DFT results

Q: What does r2SCAN give for As on Si's site next to N on Si's site in diamond cubic Si in Fd-3m (charge 0) (remark: such values missed their lab check; one k-point can split like atoms by about 0.3 eV; the frozen core may make Si's shifts 10 to 20% too large)?
A: The Si 2p core-electron binding energy shift ΔCEBE referenced to defect-free bulk (initial-state model, mean of 3 atoms at a distance of 2.5 Å from the defect centre) is 0.84 eV, the Si 2p core-electron binding energy shift ΔCEBE referenced to defect-free bulk (initial-state model, mean of 3 atoms at a distance of 3.3 Å from the defect centre) is 0.21 eV, the Si 2p core-electron binding energy shift ΔCEBE referenced to defect-free bulk (initial-state model, mean of 5 atoms at a distance of 3.7 Å from the defect centre) is 0.14 eV and the Si 2p core-electron binding energy shift ΔCEBE referenced to defect-free bulk (initial-state model, mean of 3 atoms at a distance of 4.5 Å from the defect centre) is -0.14 eV.

Q: What does RPBE ΔSCF on r²SCAN+rVV10 geometries give for an N atom (bonded to 2 H and N, and to Mo of the surface; one of 2 alike) of intact adsorbed N2H4 on clean (110) surface of molybdenum (adsorbed at an areal density of 0.89/nm²) (remark: not checked against measurements)?
A: The chemical shift of the nitrogen 1s binding energy relative to N with 2 H and one N as neighbours in N2H4 vapour after adding the work function of the surface without adsorbate is -0.40 eV.

Q: What does LAK on r²SCAN geometries give for heavily hafnium-doped In2O3 (Ia-3) with 6.25% indium-site substitution (1.9×10²¹ cm⁻³) (dopants: neutral and periodic, site neighbors: 6 O, lattice: undoped r2SCAN, site symmetry: 2, SOC: off) (remark: the same calculation in HSE06 missed its lab check; another form is close in energy, and other methods may prefer it)?
A: The calculated electron-induced band gap change in the pristine host (jellium model, equal carrier density) is -0.014 eV, the absorption-edge blueshift for the pristine host with as many added electrons and a uniform compensating background is 1.671 eV, the conductivity effective mass of the undoped host with an equal electron concentration in jellium is 0.462 m₀ and the unscreened ħω_p (undoped host, same electron count, jellium background) is 2.39 eV.

Task: estimate the scalar-relativistic LDA result for a pair of neutral Cd and Hg atoms in vacuum (energies in the center-of-mass system, classical scattering by the repulsive branch of the lowest state identified) (remark: not checked against measurements).
Answer: transport cross-section σtr at E = 100 eV 5.82 Å², transport cross-section σtr at E = 300 eV 3.79 Å², transport cross-section σtr at E = 1000 eV 2.17 Å² and transport cross-section σtr at E = 3000 eV 1.22 Å²

Q: What does r²SCAN+rVV10 give for perovskite BaTiO3 (stress-free, space group R3m, pseudocubic axes a ≤ b ≤ c) (remark: not checked against measurements; the cell is polar, so this may be a frozen ferroelectric's response)?
A: The polarization P from ionic displacements and formal charges is 23.4 μC/cm2.

Task: estimate the r²SCAN+SOC + a Boltzmann size-effect model result for A15 Mo3Sn in Pm-3n (averaged over orientations, single crystal with fully diffuse surfaces) (remark: not checked against measurements; its bulk resistivity comes from a calculation that missed its lab check).
Answer: electrical resistivity at T = 295 K for a square cross-section interconnect line with 5 nm width 37.1 μΩ cm, electrical resistivity at T = 295 K for a square cross-section interconnect line with 10 nm width 27.2 μΩ cm, electrical resistivity at T = 295 K for a square cross-section interconnect line with 20 nm width 22.4 μΩ cm and electrical resistivity at T = 295 K for a square cross-section interconnect line with 50 nm width 19.8 μΩ cm

Q: What does RPBE on r²SCAN+rVV10 geometries give for lone ruthenium atom on a free-standing one-layer 1H-MoS2 membrane with a small pore of two neighbouring missing S columns (remark: not checked against measurements; assumes that the spin changes freely; leaving the opening costs more)?
A: The activation energy for penetration of the sheet from the site where it lands is 1.58 eV.

Task: estimate the LAK on r²SCAN geometries result for a Zn atom (bonded to 4 O; 3.54 Å from the defect) at an O vacancy holding one H (charge -1; as H on metal; the missing O was bonded to 2 In and 2 Zn; nearest metals Zn at 1.8 Å, In at 2.0 Å, Zn at 2.3 Å, In at 2.7 Å and In at 3.7 Å) in amorphous In-Ga-Zn oxide (In:Ga:Zn = 5:1:6) (remark: such values missed their lab check; a learned potential made the glass; it may ionize in a larger cell; metals trap two of the electrons, and in HSE06 such forms are almost never as stable as charge +1).
Answer: ⁶⁷Zn C_Q 13.6 MHz

Q: What does PBEsol ΔSCF on r²SCAN+rVV10 geometries give for a C atom (bonded to 3 H and Ga; C-Ga 1.98 Å) of intact adsorbed GaMe3 on pristine (0001) facet of α-phase Al2O3 (adsorbed at an areal density of 0.73/nm²) (remark: its lab check passed, but had no case like this; at best metastable, as a reacted form is lower)?
A: The EB(C 1s) (adsorbate-free surface E_vac = 0, calibrated to one experimental line) is 289.19 eV.

Q: What does HSE06 give for the O2 interstitial in amorphous In-Zn oxide with a cation ratio of In:Zn = 5:1 (at a site beside a void where it rests at charge 0 as a triplet O2 molecule, with O bonded to In at 2.37 Å, In at 2.44 Å, and O bonded to no metal) (remark: a learned potential made the glass; not checked against measurements, and a related check on crystals missed; one site in one model; includes a lasting rearrangement of the glass)?
A: The (-/0) thermodynamic transition level below the conduction band edge is 0.34 eV and the (2-/-) thermodynamic transition level below the conduction band edge is -0.28 eV.

Task: estimate the r²SCAN+rVV10 result for the band of the N-H stretch of weakly hydrogen-bonded NH bonded to three Al (one mode per cell) at the reacting site after the step N-H* + HfCl4 → N-HfCl3* + HCl on (10-10) face of AlN whose topmost Al atoms each carry one NH2 and whose topmost N atoms each carry one H (cell area 0.9 nm²) (remark: not checked against measurements; noisy force constants; the product may have lower forms).
Answer: out-of-plane IR intensity per cell 32 km/mol

Task: estimate the transition-state theory on optB88-vdW//r²SCAN+rVV10 result for the reaction [C6H5S]* + Hf(NMe2)4 → NMe2* + [C6H5S]Hf(NMe2)3 (Hf(NMe2)4 = tetrakis(dimethylamido)hafnium) at a full inhibitor layer of benzenethiol (bound by PhSH → C6H5S* + ½ H2; 5.4 per nm²), less one molecule per cell, on bare copper(111) (lateral cell area 1.48 nm², under 10 Pa of gas) (remark: not checked against measurements; a higher saddle may lie on the way; an inhibitor lifts off the surface, over an unknown barrier; from a constrained structure, not a true saddle; with estimated vibrations).
Answer: log10(r_net / s⁻¹) per site at 150 °C, competing reactions neglected -20.3, log10(r_net / s⁻¹) per site at 250 °C, competing reactions neglected -17.5 and log10(r_net / s⁻¹) per site at 350 °C, competing reactions neglected -15.5

Q: What does r2SCAN give for Sc-site Co in L12 Al3Sc in Pm-3m, No. 221 (remark: not checked against measurements)?
A: The relaxation volume is -7.0 Å3, the m_loc (solute) is 0.5 Bohr magnetons, the change in total magnetic moment due to the defect is 0.4 Bohr magnetons, the lowest (most negative or least positive) strain derivative of the formation energy among defect orientations, (001) biaxial tension is 39 meV/%, the biaxial strain coefficient of the defect formation energy ((001) plane, tensile positive), highest value over all orientations is 119 meV/% and the strain derivative of the defect formation energy for uniaxial stress along [100] (tensile strain positive), minimum over defect orientations is -17 meV/%.

Task: estimate the harmonic transition-state theory on r²SCAN+rVV10//rev-vdW-DF2 result for N(CH3)2(ads) → CH3NCH2(ads) + H(ads) on the W(110) surface (remark: the same calculation in rev-vdW-DF2 missed its lab check on barriers).
Answer: log₁₀ of the forward rate constant kf (s⁻¹) at 200 °C 8.6, log₁₀ of the forward rate constant kf (s⁻¹) at 300 °C 9.3, log₁₀ of the forward rate constant kf (s⁻¹) at 400 °C 9.8 and log10 of the reverse reaction rate per site in s⁻¹ at unit coverages and 300 °C -1.6

Task: estimate the CCSD(T)//ωB97X-D3(BJ) result for gaseous RhOCl2 (name: dichlorooxorhodium) (remark: not checked against measurements).
Answer: IE_v 10.48 eV, adiabatic electron affinity Eea 3.45 eV and first VDE of the corresponding monoanion 4.01 eV

Q: What does r²SCAN+rVV10 give for Bi on free-standing divacancy graphene (as adsorbed)?
A: The QB(Bi) is 1.14 e, the Hirshfeld spin moment of Bi is 0.02 Bohr magnetons, the spin moment of the whole cell (N↑ − N↓) is 1 Bohr magnetons and the shortest bismuth–carbon distance is 2.28 Å.

Q: What does rev-vdW-DF2 give for cleavage of chlorine from surface-bound Al(CH3)2ClI, with Al(CH3)2I and Cl both staying adsorbed, on θ-CuAl2(001) terminated by aluminum (remark: this method puts whole depositions too far uphill)?
A: The ΔE_rxn (species adsorbed separately) is -0.02 eV.

Q: What does r2SCAN give for the 11 O atoms (those within 4 Å of the defect) at an O vacancy (charge 0; the missing O was bonded to 1 In and 3 Zn; nearest metals In at 1.6 Å, Zn at 1.8 Å, Zn at 2.3 Å, Zn at 2.4 Å and Ga at 3.6 Å) in a-In–Ga–Zn–O with cation ratio In:Ga:Zn = 1:1:2 (remark: not checked against measurements; a learned potential made the glass)?
A: The average initial-state O 1s BE shift vs. the same atoms in the defect-free cell is 0.19 eV.

Task: estimate the a collision-limit estimate on r²SCAN-D4//PBE0-D3(BJ) with Lindemann falloff result for the gas-phase reaction Ir(acac)(CO)2 → Ir(CO)2 + acac (acac: acetylacetonate) (remark: not checked against measurements; spin-orbit coupling is treated only roughly).
Answer: upper-limit log10 k (k in s⁻¹) at 300 °C with 100 Pa of N2 as bath gas -20.1

Task: estimate the PBE0-D3(BJ)//ωB97X-D3(BJ) result for the gas-phase dissociative electron attachment e⁻ + SnMe3(CH2Ph) → SnMe2(CH2Ph) + CH3⁻ (remark: not checked against measurements).
Answer: thermodynamic threshold energy at 0 K 2.91 eV

Q: What does ωB97M-V//r²SCAN+rVV10 give for acetylacetone (enol) adsorbed on amorphous SiO2 with 2.1 OSiMe3 and 2.1 OH per nm² (molecular adsorption, coverage 0.69 nm⁻²) (remark: not checked against measurements; one small patch, and a learned potential made the glass; the surface is metastable, as it has a lower form; at best metastable, as a reacted form is lower in r2SCAN+rVV10)?
A: The electronic adsorption energy ΔE_ads, exothermic negative is -0.78 eV.

Q: What does harmonic transition-state theory on rev-vdW-DF2 give for the elementary step RhCl(CO)2* → Rh(CO)2* + Cl* on Cl-covered Rh(111) with 6.0 preadsorbed Cl atoms per nm² (surface cell area 1.01 nm²) (remark: this method missed its lab check on clean surfaces' barriers; any barrier to entering the layer is left out; no saddle, and the path may rise further; may be too fast, as any rise to the separated fragments isn't counted)?
A: The log10(sr) at 300 °C, with sr the reactive sticking coefficient without blocking by the layer is -4.5.

Task: estimate the r²SCAN on HSE06 geometries result for P on O's site in monoclinic HfO2 in P21/c (charge 0, spin 1/2, on the O site with 3 Hf at a mean 2.08 Å, about C1 symmetry, nucleus: O with 3 Hf at 2.06 to 2.17 Å, 2.59 Å from the atom with the most spin) (remark: this charge is never the stable one).
Answer: atomic spin population (Voronoi partitioning) 0.038 electrons

Task: estimate the optB88-vdW//rev-vdW-DF2 result for Ni(CH2CHCH2)2 adsorbed on Ni(111) (remark: the same calculation in rev-vdW-DF2 missed its lab check on binding energies).
Answer: adsorption Gibbs free energy ΔG_ads(T, p) at T = 200 °C and p = 10 Pa, harmonic approximation -0.66 eV, adsorption Gibbs free energy ΔG_ads(T, p) at T = 300 °C and p = 10 Pa, harmonic approximation -0.38 eV and adsorption Gibbs free energy ΔG_ads(T, p) at T = 400 °C and p = 10 Pa, harmonic approximation -0.10 eV

Task: estimate the r²SCAN-D4//ωB97X-D3(BJ) result for gaseous Nb(NtBu)⁺ (triplet, cation of: (tert-butylimido)niobium) (remark: the singlet is spin-contaminated, so the true gap is probably about twice this).
Answer: electronic energy of the singlet state with respect to the triplet state 0.34 eV

Task: estimate the RPBE//rev-vdW-DF2 result for Rh(CH3C(CH2)CH3)F5 adsorbed on Al/Rh-terminated RhAl(110) (remark: the same calculation in rev-vdW-DF2 missed its lab check; some starts fell apart, so it may be short-lived).
Answer: formation energy referenced to solid Rh and gas-phase CH4, HF and H2 4.75 eV

Task: estimate the r²SCAN-D4/SMD//B3LYP-D4 with no outer waters result for the aqueous conversion of [LaF3(H2O)5] (distorted dodecahedral, singlet) to [LaF3(H2O)3] (octahedral, singlet) (mass-balanced with liquid-phase water) (remark: not checked against measurements).
Answer: standard Gibbs free energy change at 25 °C -6.0 kJ/mol

Q: What does DD-RSH-CAM give for W-site Re in tungstenite (WS2) in P63/mmc, No. 194?
A: The nearest-neighbour distance dNN of Re (neighbour: S), charge +1 is 2.37 Å, the rhenium displacement from the lattice site in the +1 charge state is 0.00 Å, the nearest-neighbour distance dNN of Re (neighbour: S), charge 0 is 2.35 Å, the rhenium displacement from the lattice site in the 0 charge state is 0.14 Å, the nearest-neighbour distance dNN of Re (neighbour: S), charge -1 is 2.33 Å and the rhenium displacement from the lattice site in the -1 charge state is 0.28 Å.

Q: What does rev-vdW-DF2 give for SiCl2N(C(CH3)(NCH3))(CH3) adsorbed on Si-terminated CoSi2(111)?
A: The longest Si–Cl bond in the adsorbed species is 2.13 Å.

Q: What does r²SCAN+rVV10 give for a free-standing (001) film of 6 cation layers cut from monoclinic (P21/c) Hf0.5Zr0.5O2 (Hf and Zr in alternate planes, at -3% biaxial strain, bare) (remark: not checked against measurements)?
A: The surface energy (mean of both faces, relative to the equally strained crystal) is 1.76 J/m², the E − E_bulk(monoclinic P21/c, unstrained) is 545.7 meV per cation, the E_bulk(parent crystal, same strain) − E_bulk(monoclinic P21/c, unstrained) is 87.1 meV per cation and the magnitude of the vacuum-level offset between the two faces is 0.11 eV.

Q: What does ωB97X-D3(BJ) give for gaseous Ni(CO)(CNMe) (name: carbonyl(methyl isocyanide)nickel)?
A: The shortest center-to-ligand Ni-C distance is 1.740 Å, the longest Ni–C distance from the central atom to a ligand is 1.851 Å and the angle between two Ni–C bonds is 176 °.

Task: estimate the r²SCAN+rVV10 result for HBr-adsorbed Ge(100) (θ = 0.8 HBr/nm², clean starting surface: p(2×2), buckled dimers) (1.28 nm² surface cell).
Answer: mean atoms-in-molecules (AIM) charge by Bader partitioning for added Br with Ge coordination number 1 -0.49 e and d(Br-Ge), mean for added Br bonded to 1 Ge 2.350 Å